Relaxed structures from a DFT study of AlBr adsorbed on Al-terminated D023-ZrAl3(110)

They can include metastable forms and reference structures, such as a clean host or a free molecule. Learned potentials proposed many of the starting structures, and made any amorphous part.

A slab (Al67BrZr18), relaxed in rev-vdW-DF2 with the first 48 atoms held:
86
Lattice="12.1265 0 0 -0.2084 12.1247 0 0 0 25" pbc="T T F"
Al 6.063 0 6
Al 0.993 1.01 6
Al 8.05 2.021 6
Al 2.979 3.031 6
Al 10.036 4.042 6
Al 4.966 5.052 6
Al -0.104 6.062 6
Al 6.952 7.073 6
Al 1.882 8.083 6
Al 8.938 9.094 6
Al 3.869 10.104 6
Al 10.925 11.114 6
Al 3.529 0.505 7.417
Zr 10.662 1.439 7.417
Zr 5.437 2.602 7.417
Al 0.444 3.537 7.417
Al 7.502 4.546 7.417
Zr 2.508 5.481 7.417
Zr 9.41 6.644 7.417
Al 4.416 7.579 7.417
Al 11.474 8.588 7.417
Zr 6.481 9.523 7.417
Zr 1.256 10.685 7.417
Al 8.389 11.62 7.417
Al 6.063 0 8.834
Al 0.993 1.01 8.834
Al 8.05 2.021 8.834
Al 2.979 3.031 8.834
Al 10.036 4.042 8.834
Al 4.966 5.052 8.834
Al -0.104 6.062 8.834
Al 6.952 7.073 8.834
Al 1.882 8.083 8.834
Al 8.938 9.094 8.834
Al 3.869 10.104 8.834
Al 10.925 11.114 8.834
Zr 3.451 0.581 10.25
Al 10.584 1.516 10.25
Al 5.515 2.525 10.25
Zr 0.522 3.46 10.25
Zr 7.423 4.623 10.25
Al 2.43 5.558 10.25
Al 9.488 6.567 10.25
Zr 4.495 7.502 10.25
Zr 11.396 8.665 10.25
Al 6.403 9.599 10.25
Al 1.334 10.608 10.25
Zr 8.467 11.543 10.25
Al 6.067 0.003 11.588
Al 8.052 2.033 11.589
Al 10.024 4.039 11.589
Al 12.02 6.058 11.588
Al 1.884 8.082 11.588
Al 3.87 10.102 11.588
Al 1.013 1.024 11.738
Al 2.969 3.018 11.716
Al 4.977 5.066 11.722
Al 6.939 7.061 11.722
Al 8.952 9.105 11.716
Al 10.911 11.095 11.738
Zr 10.639 1.462 13.054
Zr 5.44 2.595 13.059
Zr 2.501 5.489 13.056
Zr 9.417 6.641 13.059
Zr 6.473 9.53 13.056
Zr 1.261 10.681 13.067
Al 0.521 3.487 13.34
Al 8.441 11.544 13.34
Al 3.491 0.554 13.369
Al 7.442 4.605 13.422
Al 4.48 7.516 13.411
Al 11.424 8.625 13.369
Al 7.982 2.013 14.239
Al 10.042 4.11 14.239
Al -0.094 6.07 14.248
Al 1.887 8.082 14.247
Al 3.869 10.099 14.247
Al 5.848 12.115 14.248
Al 1.06 0.977 14.587
Al 2.96 3.005 14.556
Al 4.969 5.062 14.551
Al 6.942 7.07 14.551
Al 8.964 9.114 14.556
Al 10.96 11.049 14.587
Al 10.527 1.578 15.702
Br 10.345 1.767 17.963

A slab (Al67BrZr18), relaxed in rev-vdW-DF2 with the first 48 atoms held:
86
Lattice="12.1265 0 0 -0.2084 12.1247 0 0 0 25" pbc="T T F"
Al 6.063 0 6
Al 0.993 1.01 6
Al 8.05 2.021 6
Al 2.979 3.031 6
Al 10.036 4.042 6
Al 4.966 5.052 6
Al -0.104 6.062 6
Al 6.952 7.073 6
Al 1.882 8.083 6
Al 8.938 9.094 6
Al 3.869 10.104 6
Al 10.925 11.114 6
Al 3.529 0.505 7.417
Zr 10.662 1.439 7.417
Zr 5.437 2.602 7.417
Al 0.444 3.537 7.417
Al 7.502 4.546 7.417
Zr 2.508 5.481 7.417
Zr 9.41 6.644 7.417
Al 4.416 7.579 7.417
Al 11.474 8.588 7.417
Zr 6.481 9.523 7.417
Zr 1.256 10.685 7.417
Al 8.389 11.62 7.417
Al 6.063 0 8.834
Al 0.993 1.01 8.834
Al 8.05 2.021 8.834
Al 2.979 3.031 8.834
Al 10.036 4.042 8.834
Al 4.966 5.052 8.834
Al -0.104 6.062 8.834
Al 6.952 7.073 8.834
Al 1.882 8.083 8.834
Al 8.938 9.094 8.834
Al 3.869 10.104 8.834
Al 10.925 11.114 8.834
Zr 3.451 0.581 10.25
Al 10.584 1.516 10.25
Al 5.515 2.525 10.25
Zr 0.522 3.46 10.25
Zr 7.423 4.623 10.25
Al 2.43 5.558 10.25
Al 9.488 6.567 10.25
Zr 4.495 7.502 10.25
Zr 11.396 8.665 10.25
Al 6.403 9.599 10.25
Al 1.334 10.608 10.25
Zr 8.467 11.543 10.25
Al 6.062 0 11.59
Al 8.049 2.022 11.59
Al 10.028 4.048 11.591
Al 12.021 6.043 11.597
Al 1.901 8.085 11.597
Al 3.861 10.112 11.591
Al 1.01 1.009 11.732
Al 2.966 3.013 11.725
Al 4.984 5.066 11.725
Al 6.953 7.055 11.732
Al 8.954 9.107 11.73
Al 10.913 11.1 11.728
Al 11.539 8.521 12.959
Zr 10.657 1.444 13.06
Zr 5.451 2.588 13.052
Zr 2.501 5.488 13.056
Zr 9.444 6.653 13.114
Zr 6.478 9.526 13.061
Zr 1.247 10.651 13.115
Al 3.461 0.556 13.427
Al 0.518 3.458 13.407
Al 7.449 4.614 13.429
Al 4.497 7.505 13.408
Al 8.448 11.563 13.376
Al 6.066 0.003 14.245
Al 8.046 2.018 14.245
Al 10.048 4.026 14.247
Al 3.886 10.093 14.246
Al -0.058 6.012 14.28
Al 1.932 8.038 14.283
Al 2.98 3.02 14.543
Al 4.977 5.051 14.544
Al 1 1.041 14.564
Al 6.924 7.067 14.565
Al 8.867 9.12 14.615
Al 10.896 11.19 14.611
Al 11.348 8.724 15.49
Br -0.082 8.048 17.588

A slab (Al67BrZr18), relaxed in rev-vdW-DF2 with the first 48 atoms held:
86
Lattice="12.1265 0 0 -0.2084 12.1247 0 0 0 25" pbc="T T F"
Al 6.063 0 6
Al 0.993 1.01 6
Al 8.05 2.021 6
Al 2.979 3.031 6
Al 10.036 4.042 6
Al 4.966 5.052 6
Al -0.104 6.062 6
Al 6.952 7.073 6
Al 1.882 8.083 6
Al 8.938 9.094 6
Al 3.869 10.104 6
Al 10.925 11.114 6
Al 3.529 0.505 7.417
Zr 10.662 1.439 7.417
Zr 5.437 2.602 7.417
Al 0.444 3.537 7.417
Al 7.502 4.546 7.417
Zr 2.508 5.481 7.417
Zr 9.41 6.644 7.417
Al 4.416 7.579 7.417
Al 11.474 8.588 7.417
Zr 6.481 9.523 7.417
Zr 1.256 10.685 7.417
Al 8.389 11.62 7.417
Al 6.063 0 8.834
Al 0.993 1.01 8.834
Al 8.05 2.021 8.834
Al 2.979 3.031 8.834
Al 10.036 4.042 8.834
Al 4.966 5.052 8.834
Al -0.104 6.062 8.834
Al 6.952 7.073 8.834
Al 1.882 8.083 8.834
Al 8.938 9.094 8.834
Al 3.869 10.104 8.834
Al 10.925 11.114 8.834
Zr 3.451 0.581 10.25
Al 10.584 1.516 10.25
Al 5.515 2.525 10.25
Zr 0.522 3.46 10.25
Zr 7.423 4.623 10.25
Al 2.43 5.558 10.25
Al 9.488 6.567 10.25
Zr 4.495 7.502 10.25
Zr 11.396 8.665 10.25
Al 6.403 9.599 10.25
Al 1.334 10.608 10.25
Zr 8.467 11.543 10.25
Al 8.049 2.02 11.589
Al 10.037 4.041 11.59
Al -0.097 6.055 11.591
Al 1.864 8.081 11.597
Al 3.87 10.124 11.598
Al 5.862 12.118 11.59
Al 1.007 1.028 11.725
Al 2.962 3.032 11.732
Al 4.979 5.068 11.729
Al 6.939 7.061 11.729
Al 8.936 9.11 11.731
Al 10.906 11.099 11.726
Al 4.354 7.646 12.96
Zr 10.648 1.454 13.052
Zr 5.442 2.599 13.06
Zr 2.519 5.517 13.114
Zr 9.414 6.639 13.061
Zr 6.447 9.515 13.112
Zr 1.263 10.678 13.056
Al 3.454 0.585 13.408
Al 0.513 3.487 13.427
Al 7.444 4.605 13.376
Al 11.394 8.661 13.407
Al 8.442 11.554 13.427
Al 6.052 0.018 14.246
Al 8.054 2.025 14.245
Al 10.034 4.038 14.246
Al 12.007 6.075 14.247
Al 1.833 8.129 14.281
Al 3.823 10.155 14.282
Al 0.993 1.023 14.544
Al 10.915 11.115 14.544
Al 2.975 3.003 14.565
Al 4.997 4.975 14.614
Al 7.02 7.047 14.609
Al 8.968 9.1 14.563
Al 4.538 7.439 15.492
Br 3.852 8.109 17.594

A slab (Al67BrZr18), relaxed in rev-vdW-DF2 with the first 48 atoms held:
86
Lattice="12.1265 0 0 -0.2084 12.1247 0 0 0 25" pbc="T T F"
Al 6.063 0 6
Al 0.993 1.01 6
Al 8.05 2.021 6
Al 2.979 3.031 6
Al 10.036 4.042 6
Al 4.966 5.052 6
Al -0.104 6.062 6
Al 6.952 7.073 6
Al 1.882 8.083 6
Al 8.938 9.094 6
Al 3.869 10.104 6
Al 10.925 11.114 6
Al 3.529 0.505 7.417
Zr 10.662 1.439 7.417
Zr 5.437 2.602 7.417
Al 0.444 3.537 7.417
Al 7.502 4.546 7.417
Zr 2.508 5.481 7.417
Zr 9.41 6.644 7.417
Al 4.416 7.579 7.417
Al 11.474 8.588 7.417
Zr 6.481 9.523 7.417
Zr 1.256 10.685 7.417
Al 8.389 11.62 7.417
Al 6.063 0 8.834
Al 0.993 1.01 8.834
Al 8.05 2.021 8.834
Al 2.979 3.031 8.834
Al 10.036 4.042 8.834
Al 4.966 5.052 8.834
Al -0.104 6.062 8.834
Al 6.952 7.073 8.834
Al 1.882 8.083 8.834
Al 8.938 9.094 8.834
Al 3.869 10.104 8.834
Al 10.925 11.114 8.834
Zr 3.451 0.581 10.25
Al 10.584 1.516 10.25
Al 5.515 2.525 10.25
Zr 0.522 3.46 10.25
Zr 7.423 4.623 10.25
Al 2.43 5.558 10.25
Al 9.488 6.567 10.25
Zr 4.495 7.502 10.25
Zr 11.396 8.665 10.25
Al 6.403 9.599 10.25
Al 1.334 10.608 10.25
Zr 8.467 11.543 10.25
Al 6.067 0.009 11.58
Al 8.036 2.02 11.582
Al 10.028 4.045 11.593
Al 12.019 6.058 11.595
Al 1.878 8.087 11.609
Al 3.867 10.114 11.609
Al 1.001 1.022 11.723
Al 2.979 3.021 11.728
Al 4.976 5.051 11.711
Al 6.942 7.065 11.716
Al 8.942 9.11 11.726
Al 10.909 11.099 11.721
Zr 10.633 1.454 13.043
Al 4.38 7.625 12.993
Zr 5.429 2.616 13.141
Zr 2.517 5.491 13.093
Zr 9.413 6.651 13.071
Zr 6.447 9.534 13.071
Zr 1.257 10.67 13.057
Al 0.419 3.524 13.338
Al 3.428 0.587 13.396
Al 7.415 4.649 13.41
Al 11.404 8.658 13.407
Al 8.449 11.553 13.434
Al 6.06 0.003 14.223
Al 8.06 2.028 14.228
Al 10.007 4.048 14.26
Al 12.009 6.083 14.258
Al 1.879 8.102 14.324
Al 3.84 10.136 14.324
Al 0.967 1.025 14.539
Al 10.922 11.117 14.542
Al 2.799 3.063 14.587
Al 4.917 5.238 14.599
Al 6.963 7.106 14.589
Al 8.956 9.104 14.553
Al 4.495 7.766 15.637
Br 4.885 3.093 16.152
